{"compound": "HfIrSi", "space_group": "P-62m", "method": "PBEsol+SOC", "electronic density of states near the Fermi level (within about 0.2 eV) [states/eV per atom]": 0.464}
{"compound": "AsO2", "space_group": "I41/amd", "method": "DFT (r2SCAN)", "electronic density of states near the Fermi level (within about 0.2 eV) [states/eV per atom]": 0.290}
{"compound": "BaPbAu2As2", "space_group": "P-3m1", "system": "+1.6% biaxial strain in the (11-20) plane", "method": "LAK", "electronic density of states near the Fermi level (within about 0.2 eV) [states/eV per atom]": 0.151}
{"compound": "ordered Nb₃Al₀.₅Ga₀.₅", "space_group": "Pm-3", "method": "LDA (VWN)", "electronic density of states near the Fermi level (within about 0.2 eV) [states/eV per atom]": 1.442}
{"compound": "Hf₄NbC₄", "space_group": "I4/m", "method": "LDA (VWN)", "electronic density of states near the Fermi level (within about 0.2 eV) [states/eV per atom]": 0.425}
{"compound": "delafossite PtCoO₂", "method": "WC", "electronic density of states near the Fermi level (within about 0.2 eV) [states/eV per atom]": 0.175, "average v_F [10⁵ m/s]": 6.099}
{"compound": "KNdO₂", "space_group": "R-3m", "method": "MS-PBEl", "electronic density of states near the Fermi level (within about 0.2 eV) [states/eV per atom]": 0.799, "average v_F [10⁵ m/s]": 1.071, "spin polarization around the Fermi energy [%]": 100, "largest atomic spin magnetic moment [Bohr magnetons]": 2.738}
{"compound": "CrCo₄Ga₃", "space_group": "P4/mmm", "method": "OFR2", "electronic density of states near the Fermi level (within about 0.2 eV) [states/eV per atom]": 0.540, "spin polarization around the Fermi energy [%]": 56.08, "largest atomic spin magnetic moment [Bohr magnetons]": 1.639}